formula & space group & case & theory & S at carrier concentration 1e+18 cm⁻³ and T = 600 K [μV/K] & S at carrier concentration 1e+19 cm⁻³ and T = 600 K [μV/K] & S at carrier concentration 1e+20 cm⁻³ and T = 600 K [μV/K] & S at carrier concentration 1e+21 cm⁻³ and T = 600 K [μV/K] \\
\hline
Hf$_{2}$TiS$_{6}$ & C2/m & valence-band holes & HSE06 with spin–orbit coupling & 659 & 461 & 265 & 97 \\